Computed values

At the PBEsol on HSE06 geometries level, a N vacancy (V_N) in BN (boron nitride) (space group F-43m) (charge +2, spin 1/2, about Td symmetry, nucleus: B with 4 N at 1.54 to 1.61 Å, 2.39 Å from the atom with the most spin, mean of 12 alike) shows an isotropic ¹¹B hyperfine coupling constant of 3.58 MHz, an A_dip(¹¹B) (A∥ = A_iso + 2A_dip) of 0.74 MHz, an e²qQ/h for ¹¹B of 0.75 MHz and a net unpaired spin inside the atomic Voronoi polyhedron of 0.006 electrons.